First-principles data

At the r²SCAN level, barium iron nitride (Ba3FeN3) (space group P63/m, hexagonal) shows a density of 5.36 g/cm³ and an energy above competing phases of -57 meV/atom.